Simulation summary

When Rb3Pb2SnCl9 [P-3m1] is calculated with r²SCAN+rVV10, the ⟨V_Bader⟩(Rb) is 33.7 Å^3, the ⟨V_Bader⟩(Pb) is 22.8 Å^3, the ⟨V_Bader⟩(Sn) is 20.8 Å^3 and the ⟨V_Bader⟩(Cl) is 37.2 Å^3.